PBEsol+DMFT at 600 K, paramagnetic run on MnTh2N4 in I4/mmm finished: instantaneous local moment by DMFT = 2.99 μB, lasting local moment by DMFT = 2.68 μB, paramagnet's gap by DMFT = 0.0 eV